Computed values

We ran GGA-PBEsol on Ga3N6Sc2Y (Cm, monoclinic) and found that its density is 5.895 g/cm3, its mean nearest-neighbour distance is 2.080 Å, its unit-cell parameter a is 16.27 Å, its unit-cell edge length b is 3.177 Å, its lattice parameter c is 5.418 Å and its conventional unit cell angle β is 108.3 °.

We ran GGA-PBEsol on Rh2NiCu2 (Immm) and found that its density is 10.69 g/cm3, its mean nearest-neighbour distance is 2.480 Å, its unit-cell parameter a is 2.630 Å, its unit-cell edge length b is 3.630 Å, its lattice parameter c is 12.75 Å and its avg. NN distance at the Rh site (12 neighbors) is 2.604 Å.